Computed values

Formula & Symmetry & Case & Functional & Mn-Mn distance (in the most stable configuration found) [Å] \\
\hline
Mo & Im-3m & Mn-Mn pair (Mn on Mo's site), 108-site supercell & r²SCAN & 2.78 \\